Relaxed structures from a DFT study of the reaction O-H* + As(NMe2)3 → O-As(NMe2)2* + HNMe2 (first ligand exchange) on hydroxylated α-Al2O3(0001), with 15.3 bridging OH per nm²

They can include metastable forms, forms that only their symmetry keeps from distorting, and reference structures, such as a clean host or a free molecule. Many lattices were held, and may come from another functional. Learned potentials proposed many of the starting structures, and made any amorphous part.

A slab (49 Al, 1 As, 4 C, 32 H, 2 N and 84 O atoms), relaxed in r2SCAN+rVV10 with the first 35 atoms held:
172
Lattice="12.5758 0 0 -6.2879 10.891 0 0 0 27.5" pbc="T T F"
Al 0.001 0 6
Al 8.085 1.556 6
Al 3.594 3.112 6
Al -0.897 4.668 6
Al 7.187 6.224 6
Al 2.696 7.78 6
Al -1.796 9.335 6
O 11.002 0.59 6.137
O 1.299 1.069 6.137
O 3.871 1.453 6.137
O 6.511 2.146 6.137
O 9.383 2.625 6.137
O -0.621 3.009 6.137
O 2.019 3.702 6.137
O 4.892 4.181 6.137
O 7.464 4.565 6.137
O -2.472 5.258 6.137
O 0.401 5.737 6.137
O 2.972 6.121 6.137
O 5.612 6.814 6.137
O -4.091 7.293 6.137
O -1.519 7.677 6.137
O 1.121 8.369 6.137
O 3.994 8.848 6.137
O 6.565 9.233 6.137
O -3.37 9.925 6.137
O -0.498 10.404 6.137
O 2.074 10.788 6.137
Al 5.39 1.038 7.002
Al 0.899 2.594 7.002
Al 8.984 4.149 7.002
Al 4.492 5.705 7.002
Al 0.001 7.261 7.002
Al -4.49 8.817 7.002
Al 3.594 10.373 7.002
Al 2.696 0.519 7.278
Al 10.78 2.075 7.279
Al 6.289 3.631 7.28
Al 1.797 5.187 7.279
Al -2.694 6.743 7.279
Al 5.39 8.299 7.28
Al 0.898 9.855 7.279
O 4.276 0.066 8.278
O 6.789 0.559 8.277
O 9.6 0.932 8.279
O -0.214 1.622 8.278
O 2.297 2.114 8.275
O 5.108 2.488 8.277
O 7.87 3.178 8.28
O 10.381 3.671 8.275
O 0.618 4.045 8.278
O 3.377 4.737 8.284
O 5.889 5.226 8.276
O 8.7 5.6 8.278
O -1.112 6.288 8.278
O 1.399 6.782 8.277
O 4.204 7.152 8.285
O 6.969 7.846 8.279
O -3.095 8.339 8.275
O -0.282 8.711 8.277
O 2.479 9.404 8.277
O 4.991 9.894 8.277
O -4.773 10.267 8.278
Al 0.003 -0.001 9.15
Al 3.596 3.108 9.149
Al -0.897 4.666 9.147
Al 7.186 6.222 9.147
Al 2.69 7.784 9.148
Al 8.087 1.554 9.153
Al -1.796 9.333 9.153
Al 5.391 1.035 9.608
Al 0.9 2.593 9.606
Al 8.982 4.149 9.606
Al 4.483 5.705 9.612
Al -0.002 7.265 9.607
Al -4.49 8.819 9.606
Al 3.591 10.374 9.608
O -0.624 3.233 10.449
O -1.531 7.894 10.447
O 8.363 0.121 10.463
O 11.189 0.478 10.465
O 1.115 0.964 10.463
O 3.874 1.677 10.46
O 6.699 2.034 10.464
O 9.198 2.521 10.464
O 2.213 3.583 10.458
O 4.709 4.076 10.463
O 7.464 4.79 10.461
O -2.285 5.142 10.465
O 0.22 5.641 10.468
O 2.952 6.339 10.488
O 5.797 6.7 10.46
O 8.296 7.187 10.46
O 1.314 8.255 10.459
O 3.807 8.739 10.457
O 6.566 9.459 10.459
O -3.184 9.811 10.466
O -0.687 10.296 10.458
Al 2.702 0.514 11.381
Al 10.783 2.076 11.38
Al 6.294 3.628 11.382
Al 1.795 5.163 11.398
Al -2.696 6.74 11.373
Al 5.394 8.301 11.375
Al 0.895 9.854 11.39
Al 12.558 0.024 11.719
Al 8.068 1.574 11.724
Al 3.578 3.127 11.714
Al -0.904 4.682 11.712
Al 7.164 6.244 11.712
Al 2.672 7.79 11.712
Al -1.803 9.351 11.728
O 0.639 4.209 12.53
O 4.229 7.321 12.534
O -0.261 8.906 12.527
O 6.936 0.452 12.593
H 4.838 0.582 12.646
O 9.613 1.104 12.565
O -0.415 1.55 12.622
O 2.46 1.997 12.615
H 0.336 2.171 12.633
O 5.119 2.66 12.565
O 7.668 3.101 12.625
O -2.03 3.559 12.612
H 8.422 3.717 12.646
O 3.18 4.656 12.616
O 6.046 5.111 12.61
H 3.933 5.274 12.619
O 8.707 5.771 12.567
O -1.311 6.218 12.612
H -0.566 6.843 12.558
O 6.766 7.767 12.62
O -2.94 8.22 12.601
H 7.519 8.384 12.639
O 2.289 9.316 12.62
O 5.143 9.78 12.602
H 3.048 9.927 12.634
O -4.766 10.436 12.566
O -2.221 10.877 12.623
O 1.531 6.701 12.717
H 7.251 0.126 13.439
H 2.898 1.684 13.413
H -1.603 3.252 13.417
H 0.894 4.456 13.444
H 6.466 4.815 13.423
H -2.55 7.96 13.44
H 0.076 8.707 13.431
H 5.538 9.477 13.425
H 9.771 1.376 13.47
H 5.287 2.932 13.468
H 8.845 6.082 13.463
H 4.417 7.492 13.457
H -4.604 10.717 13.467
As 1.898 6.732 14.466
H -0.907 5.186 14.727
H -1.22 7.111 14.957
N 0.639 8.081 14.971
N 1.169 5.107 15.057
H 2.285 9.368 15.202
H -0.287 3.65 15.345
C -0.193 4.744 15.422
H 2.034 3.244 15.473
H 3.167 4.6 15.467
C -0.657 7.81 15.574
H -1.221 8.753 15.62
C 1.337 9.141 15.696
H 0.72 10.049 15.68
C 2.158 4.298 15.757
H -0.453 5.022 16.453
H -0.593 7.412 16.598
H 1.53 8.891 16.752
H 2.064 4.372 16.852

A slab (49 Al, 1 As, 4 C, 32 H, 2 N and 84 O atoms), relaxed in r2SCAN+rVV10 with the first 35 atoms held:
172
Lattice="12.5758 0 0 -6.2879 10.891 0 0 0 27.5" pbc="T T F"
Al 0.001 0 6
Al 8.085 1.556 6
Al 3.594 3.112 6
Al -0.897 4.668 6
Al 7.187 6.224 6
Al 2.696 7.78 6
Al -1.796 9.335 6
O 11.002 0.59 6.137
O 1.299 1.069 6.137
O 3.871 1.453 6.137
O 6.511 2.146 6.137
O 9.383 2.625 6.137
O -0.621 3.009 6.137
O 2.019 3.702 6.137
O 4.892 4.181 6.137
O 7.464 4.565 6.137
O -2.472 5.258 6.137
O 0.401 5.737 6.137
O 2.972 6.121 6.137
O 5.612 6.814 6.137
O -4.091 7.293 6.137
O -1.519 7.677 6.137
O 1.121 8.369 6.137
O 3.994 8.848 6.137
O 6.565 9.233 6.137
O -3.37 9.925 6.137
O -0.498 10.404 6.137
O 2.074 10.789 6.137
Al 5.391 1.038 7.002
Al 0.899 2.594 7.002
Al 8.984 4.149 7.002
Al 4.492 5.705 7.002
Al 0.001 7.261 7.002
Al -4.491 8.817 7.002
Al 3.594 10.373 7.002
Al 2.696 0.519 7.279
Al 10.78 2.074 7.279
Al 6.289 3.631 7.279
Al 1.798 5.188 7.279
Al -2.694 6.743 7.279
Al 5.39 8.299 7.279
Al 0.899 9.855 7.28
O 4.276 0.067 8.28
O 6.788 0.559 8.278
O 9.599 0.932 8.279
O -0.215 1.623 8.279
O 2.297 2.115 8.276
O 5.108 2.488 8.278
O 7.87 3.178 8.28
O 10.381 3.67 8.275
O 0.617 4.045 8.279
O 3.377 4.735 8.281
O 5.889 5.225 8.274
O 8.701 5.599 8.278
O -1.111 6.287 8.28
O 1.397 6.783 8.277
O 4.205 7.153 8.282
O 6.971 7.847 8.276
O -3.094 8.339 8.274
O -0.281 8.711 8.278
O 2.479 9.403 8.278
O 4.992 9.895 8.276
O -4.773 10.268 8.277
Al 3.596 3.111 9.147
Al -0.897 4.665 9.145
Al 7.185 6.222 9.146
Al -6.286 10.889 9.15
Al 8.086 1.553 9.154
Al 2.691 7.782 9.151
Al -1.795 9.333 9.153
Al 5.39 1.034 9.609
Al 0.899 2.594 9.606
Al 8.98 4.147 9.605
Al 4.484 5.71 9.611
Al 0.001 7.266 9.61
Al -4.49 8.819 9.604
Al 3.59 10.373 9.608
O -1.532 7.891 10.444
O 8.361 0.123 10.465
O 11.189 0.477 10.465
O 1.114 0.965 10.464
O 3.871 1.678 10.46
O 6.697 2.036 10.463
O 9.198 2.521 10.466
O -0.624 3.234 10.454
O 2.208 3.587 10.463
O 4.705 4.08 10.465
O 7.464 4.788 10.462
O -2.286 5.141 10.462
O 0.221 5.638 10.48
O 2.948 6.339 10.467
O 5.809 6.699 10.45
O 8.299 7.186 10.458
O 1.315 8.257 10.467
O 3.811 8.741 10.455
O 6.569 9.459 10.457
O -3.185 9.809 10.466
O -0.688 10.294 10.461
Al 2.7 0.513 11.381
Al 10.783 2.072 11.379
Al 6.29 3.629 11.379
Al 1.807 5.181 11.395
Al -2.699 6.74 11.368
Al 5.404 8.301 11.381
Al 0.893 9.853 11.402
Al 12.558 0.018 11.72
Al 8.065 1.576 11.724
Al 3.574 3.122 11.711
Al -0.918 4.683 11.709
Al 7.166 6.244 11.71
Al 2.693 7.81 11.718
Al -1.809 9.351 11.728
O 0.631 4.218 12.539
H -0.579 6.855 12.53
O 4.249 7.323 12.478
O -0.27 8.916 12.535
O 6.924 0.46 12.587
H 4.836 0.58 12.645
O 9.611 1.106 12.566
O -0.417 1.545 12.621
O 2.448 1.999 12.611
H 0.349 2.147 12.624
O 5.115 2.664 12.564
O 7.664 3.105 12.625
O -2.03 3.558 12.615
H 8.419 3.72 12.642
O 3.173 4.645 12.621
O 6.045 5.116 12.618
H 3.932 5.254 12.618
O 8.709 5.767 12.564
O -1.31 6.218 12.606
O 6.778 7.766 12.621
O -2.936 8.214 12.608
H 7.534 8.379 12.642
O 2.293 9.336 12.623
O 5.144 9.781 12.595
H 3.041 9.961 12.615
O -4.764 10.434 12.562
O -2.226 10.88 12.621
O 1.607 6.722 12.716
H 7.199 0.139 13.448
H 2.869 1.691 13.419
H -1.613 3.25 13.424
H 6.487 4.801 13.414
H 4.367 7.186 13.418
H -2.529 7.933 13.432
H -0.015 8.582 13.426
H 5.503 9.45 13.422
H 9.768 1.377 13.472
H 5.277 2.937 13.468
H 0.826 4.328 13.474
H 8.852 6.077 13.459
H -4.6 10.693 13.47
As 1.579 6.396 14.465
H 3.514 8.897 14.674
N 0.414 7.839 14.953
H -1.133 6.414 15.063
N 3.241 6.867 15.143
H 1.66 9.517 15.097
H 4.957 8.055 15.256
C 3.868 8.155 15.388
H 4.936 5.684 15.534
H 3.391 4.831 15.642
C -0.759 7.275 15.623
H -1.551 8.035 15.651
C 0.901 9.002 15.683
H 0.059 9.691 15.831
C 3.889 5.779 15.858
H 3.7 8.52 16.412
H -0.559 6.97 16.664
H 1.309 8.757 16.675
H 3.887 5.936 16.948
